Calculated properties

An O atom (bonded to 1 In and 2 Ga; 3.97 Å from the defect) at an O vacancy holding two H (charge 0; as two H on metals; the missing O was bonded to 1 In, 1 Ga and 1 Zn; nearest metals Zn at 2.6 Å, In at 2.6 Å, Ga at 2.7 Å, Zn at 2.9 Å and Zn at 3.2 Å) in low-density amorphous InGaZnO4 (5.53 g/cm³) was studied in r²SCAN (remark: such values missed their lab check; a learned potential made the glass), where its ¹⁷O quadrupolar coupling constant C_Q equals 5.51 MHz and its electric field gradient asymmetry parameter equals 0.33.